DFT results

Crystal & Space group & Case & Method & Remark & Result \\
\hline
Si4GeC3 & P-43m, No. 215 & +2% strain applied along the [111] axis & PBE & - & energy relative to the unstrained cell 4.785 meV/atom; uniaxial stress, positive in tension 6.054 GPa \\
ordered Ge0.25Si0.75 & Pmn2_1, No. 31 & +0.75% equibiaxial strain in (001) & LDA & - & energy relative to the unstrained cell 1.190 meV/atom; mean in-plane stress, positive in tension 1.254 GPa \\
YNbPtZn & Pm & +1% biaxial strain in the (001) plane & CHGNet 0.3.0 (machine-learned potential) & doubtful: it relaxed to a cell whose proportions differ from the given one's by over 8% & energy relative to the unstrained cell 1.794 meV/atom; mean in-plane stress, positive in tension 1.370 GPa \\
NbReS2Se2 & R3m, No. 160 & +3% equibiaxial strain in (0001) & PBE+D3(BJ) & - & energy relative to the unstrained cell 20.40 meV/atom; mean in-plane stress, positive in tension 5.770 GPa \\
In4Ga2P3As3 & Cm & -0.5% biaxial strain in the (001) plane & PBE & - & energy relative to the unstrained cell 0.508 meV/atom; mean in-plane stress, positive in tension -0.605 GPa \\
Ti4NbN5 & C2/m, No. 12 & +2.25% equibiaxial strain in (100) & GFN1-xTB (tight binding) & - & energy relative to the unstrained cell 11.16 meV/atom; mean in-plane stress, positive in tension 8.706 GPa \\
In3P2As & P3m1, No. 156 & +2% equibiaxial strain in (0001) & SevenNet-0 (machine-learned potential) & - & energy relative to the unstrained cell 6.407 meV/atom; mean in-plane stress, positive in tension 1.744 GPa \\
TiPt3Si4 & Pm, No. 6 & +3% equibiaxial strain in (001) & PBE & - & energy relative to the unstrained cell 17.66 meV/atom; mean in-plane stress, positive in tension 5.682 GPa \\
vacancy-ordered double perovskite Cs2TeCl6 & Fm-3m & +2% biaxial strain in the (001) plane, other dimensions held & PET-MAD-S 1.6+D3(BJ) (machine-learned potential) & - & energy relative to the unstrained cell 2.070 meV/atom; mean in-plane stress, positive in tension 0.507 GPa \\
Ag3Cu3Sn2 & Pmm2, No. 25 & biaxially strained by -3% in the (001) plane, cell otherwise fixed & PBEsol & - & energy relative to the unstrained cell 25.15 meV/atom; mean in-plane stress, positive in tension -9.019 GPa \\
ordered MgBr1.5I0.5 & P3m1, No. 156 & -1.5% strain applied along the [11-20] axis & PBE+D3(BJ) & - & energy relative to the unstrained cell 1.144 meV/atom; uniaxial stress, positive in tension -0.832 GPa \\
FeCo5 & Cm, No. 8 & [001]–[010] shear strain: +1.8% & MACE-MPA-0 (machine-learned potential) & - & energy relative to the unstrained cell 0.681 meV/atom; shear stress 1.097 GPa \\
PbSe & Cmcm, No. 63 & uniaxially strained by +2.4% along [100], zero transverse strain & GFN1-xTB (tight binding) & doubtful: it relaxed to a cell whose proportions differ from the given one's by over 8% & energy relative to the unstrained cell 5.284 meV/atom; uniaxial stress, positive in tension 2.697 GPa \\
TiCoGe & P-62m, No. 189 & +1.6% equibiaxial strain in (0001) & MACE-MPA-0 (machine-learned potential) & - & energy relative to the unstrained cell 3.655 meV/atom; mean in-plane stress, positive in tension 2.485 GPa \\
VO2 & I4/mmm & -1% biaxial strain in the (100) plane & MACE-MPA-0 (machine-learned potential) & - & energy relative to the unstrained cell 0.724 meV/atom; mean in-plane stress, positive in tension -0.443 GPa \\
monoclinic Li2CO3 & - & biaxially strained by +2.4% in the (001) plane, cell otherwise fixed & PBEsol & - & energy relative to the unstrained cell 5.857 meV/atom; mean in-plane stress, positive in tension 4.436 GPa \\
CuAu-ordered Ga0.5Al0.5N & P-4m2, No. 115 & -1% equibiaxial strain in (110) & SevenNet-l3i5 (machine-learned potential) & - & energy relative to the unstrained cell 1.689 meV/atom; mean in-plane stress, positive in tension -2.453 GPa \\
Li2AsPS6 & Cm, No. 8 & +1% equibiaxial strain in (100) & PET-OMat-S+D3(BJ) (machine-learned potential) & - & energy relative to the unstrained cell 0.527 meV/atom; mean in-plane stress, positive in tension 0.425 GPa \\
Sc4AlN5 & R-3m & +2% biaxial strain in the (0001) plane & LDA & - & energy relative to the unstrained cell 13.23 meV/atom; mean in-plane stress, positive in tension 9.934 GPa \\
LuGa3O6 & Cm, No. 8 & biaxially strained by +2.4% in the (010) plane, cell otherwise fixed & SevenNet-0 (machine-learned potential) & - & energy relative to the unstrained cell 13.28 meV/atom; mean in-plane stress, positive in tension 6.981 GPa \\
Na2Bi2S3Se & Imm2 & +1.6% uniaxial strain along [001], other dimensions held & PBE & - & energy relative to the unstrained cell 0.790 meV/atom; uniaxial stress, positive in tension 0.709 GPa \\
SnSi5Ge6 & Pmm2, No. 25 & uniaxially strained by +1.5% along [010], zero transverse strain & GFN1-xTB (tight binding) & - & energy relative to the unstrained cell 2.174 meV/atom; uniaxial stress, positive in tension 1.887 GPa \\
ordered LaTa0.5Nb0.5O4 & P2, No. 3 & uniaxially strained by +1% along [001], zero transverse strain & MACE-MPA-0+D3(BJ) (machine-learned potential) & - & energy relative to the unstrained cell 0.966 meV/atom; uniaxial stress, positive in tension 2.253 GPa \\
ordered InSe0.5S0.5 & - & 2D slab, uniaxial Δa/a0 = +4.8% at fixed transverse dimensions, with a the shortest lattice vector & CHGNet 0.3.0 (machine-learned potential) & - & energy relative to the unstrained cell 4.505 meV/atom; uniaxial stress, positive in tension 0.757 N/m \\